[ωB97M-V/SMD//B3LYP-D4] the first intermediate in the aqueous cleavage of the Zr-N bond of ZrF3-NH2 (a cluster model of the oxidised surface of a nitride of Zr) by H2O2 (keeping its O-O bond), 3 further explicit waters, etchant at 1 mol/L, a path on which the metal first binds the new group; at this point: with the bond whole and a new group other than water on the metal: Zr-N Wiberg bond order (bond to the leaving group) = 0.34, intrinsic atomic orbital charge on the central Zr = 1.81 e, intrinsic atomic orbital charge on the leaving N = -0.81 e